{"compound": "interstitial O in a stack of amorphous HfO2 and amorphous SiO2 between TiN(001) electrodes with 1.7 more O per nm²", "system": "4.2 Å from the electrode's outer plane at interface 1 (with the amorphous HfO2), in the amorphous HfO2, 8.6×10¹³ per cm²", "method": "LAK", "remark": "one site in one model; the defect moves or rebonds away from this site; includes a wider rearrangement of the stack; only one void was searched; not checked against measurements", "formation energy at the metal gate Fermi level, chemical potential from O2 molecules [eV]": -4.21}